First-principles data

When a single CuInP2S6-type layer of CuInP2Se6 (non-polar counterpart constrained to the polar unit cell, with +4% strain applied biaxially) is calculated with DFT-PBEsol (remark: not checked against measurements), the relative energy (polar phase taken as zero) is 158.51 meV per 10-atom cell.
When a single CuInP2S6-type layer of CuSbP2Se6 (in a form with the mobile ion in the middle plane, moved towards the phosphorus, on the polar form's lattice) is calculated with DFT-r2SCAN (remark: not checked against measurements), the relative energy (polar phase taken as zero) is 128.46 meV per 10-atom cell.
When a single CuInP2S6-type layer of CuAlP2S6 (in a form with the mobile ion in the middle plane, moved towards the phosphorus, on the polar form's lattice) is calculated with r2SCAN+rVV10 (remark: not checked against measurements), the relative energy (polar phase taken as zero) is 166.35 meV per 10-atom cell.